Calculated properties

crystal  space group  method  bulk modulus [GPa]
cubic Ta3VOs4Ir4Zn4  #215  DFT-r2SCAN  279
monoclinic CaLu2ZrTe6  #12  r2SCAN+rVV10  31
tetragonal cadmium telluromolybdate  #113  DFT-r2SCAN  57
tetragonal Ba8O(O2)7  #129  DFT-r2SCAN  75